crystal & case & functional & remark & binding energy (positive if bound) relative to a free N atom (Fermi level at the VBM of amorphous InGaZnO4) [eV] & binding energy (positive if bound) relative to a free N atom (Fermi level at mid-gap of amorphous InGaZnO4) [eV] \\
\hline
an O vacancy with added N near the interface of amorphous Al2O3 on amorphous InGaZnO4 & 2.0 Å into the amorphous Al2O3 from interface 1 & HSE06 & one site in one model; a lower state of another sort isn't counted; a lower structure may be missing; the defect moves or rebonds away from this site; includes a wider rearrangement of the stack; an unsure charge correction; not checked against measurements & 8.58 & 4.65 \\